[r²SCAN+rVV10] ZrGeO4(010) (P2_1/c, no. 14), 4.7 Å slab: calculated Eg^dir = 3.451 eV
[DFT-r2SCAN] Pd2Au7 (P-31m, no. 162), nickel-on-gold substitution (Ni_Au) (next to 6 Au and 6 Pd), site fraction 1/21: lattice parameter a = 4.986 Å, c-axis lattice parameter = 6.968 Å, doped-site bond distance d_avg, averaged over the 12 nearest neighbours = 2.807 Å, relative change in volume per atom = -1.347 %
[r²SCAN+D3(BJ)] Au2SeCl2 (P-1, no. 2): cell volume per atom = 23.3 Å³ per atom
[DFT-HSE06] CsTlF2 (C2/m, no. 12): calculated Eg^dir = 4.910 eV
[mBEEF] CuAl2Se3I (Cm) (remark: doubtful): mh* (harmonic average over directions) = 1.180 m0
[DFT-PBEsol] stannite-type CuMn2InSe4 (I-42m, no. 121), iron-on-manganese substitution (Fe_Mn), site fraction 1/8: calculated gap between the highest occupied and lowest unoccupied levels = 0.000 eV
[SevenNet-l3i5 (machine-learned potential)] MnRuRh2Ga2 (Cm): E_f = -0.44 eV atom⁻¹
[PBEsol+DMFT] V5S4 (I4/m), Ru substituting for V (7-fold site), 20% Ru: largest long-lived d-shell local moment in the paramagnetic state = 0.317 μB, largest equal-time local magnetic moment of any d shell = 1.891 μB
[DFT-HSE06] Mg2Pd3Sn(10-10) (P-3m1, no. 164), 11.7 Å slab (remark: doubtful: it includes the strain energy of another functional's geometry): specific surface energy = 1.14 J m-2
[optPBE-vdW] suredaite (PbSnS3), aluminum-on-tin substitution (Al_Sn), site fraction 1/8 (remark: doubtful: it includes the strain energy of another functional's geometry): substitutional energy = -0.87 eV
[DFT-r2SCAN] Ba4N2HBr(11-20) (R-3m, no. 166), 10.0 Å slab: electron affinity (EA) = 1.07 eV
[AM05] MgAl2Se2S2 (C2, no. 5): mh* (harmonic average over directions) = 1.234 m0, ΔE_mix vs. I-42m MgAl2Se4 and I-42m MgAl2S4 = 1.806 meV/atom
[HISS] Mg2ScSn3, (100) film, about 9 Å thick ({110} on the underlying tetragonal axes): calculated band gap = 0.00 eV
[DFT-r2SCAN] Ru3PtGeSi3(110) (P4mm, no. 99), 10.6 Å slab: E_vac − EF = 4.85 eV
[DFT-PBEsol] CaScAu4 (P4/mmm, no. 123) (remark: without LO-TO splitting): highest optical phonon frequency at Γ = 232 1/cm
[optB88-vdW] In6GaAs7 (I-4m2, no. 119), neutral interstitial lithium (Li_i), supercell size: 28 atoms, reference: pure elements (remark: doubtful: it includes the strain energy of another functional's geometry): defect formation energy = 0.02 eV
[DFT-HSE06] Ag2Cu7 (R-3), (11-20) surface, 9.1 Å film (remark: doubtful: it includes the strain energy of another functional's geometry): specific surface energy = 1.19 J m-2
[DFT-HSE06] YSeF (P6_3/mmc, no. 194): calculated band gap = 2.68 eV
[DFT-r2SCAN] MoNiB2 (P2_1/m, no. 11): cell volume per atom = 9.2 Å³ per atom
[DFT-r2SCAN] Cd4Se3Te (P3m1), Bi substituting for Se (site 1 of 6), 1 in 18 (remark: doubtful: the moment doesn't fit the electron count, so bands are partly filled on this k-mesh): total magnetic moment per cell = 0.866 μB, highest spin moment of any atom = 0.257 μB
[MS0] IrGe4 (P3_121, no. 152), ruthenium-on-iridium substitution (Ru_Ir), site fraction 1/6: N(E) within ~0.4 eV of EF = 0.249 states/eV per atom
[DFT-HSE06] AgTaCl6 (R-3, no. 148), nickel-on-silver substitution (Ni_Ag), site fraction 1/4 (remark: doubtful: it includes the strain energy of another functional's geometry): substitutional energy = -0.33 eV
[DFT-r2SCAN] ordered Sc0.375In0.125Al0.5N (Cm, no. 8), germanium-on-aluminum substitution (Ge_Al) (site 4 of 4), site fraction 1/8: lattice parameter a = 19.99 Å, length of lattice vector b = 3.042 Å, c-axis lattice parameter = 5.333 Å, doped-site bond distance d_avg, averaged over the 6 nearest neighbours = 2.103 Å, relative change in volume per atom = 0.428 %
[DFT (LDA)] Ta2Rh5Ni (Pbam, no. 55): N(E) within ~0.4 eV of EF = 0.662 states/eV per atom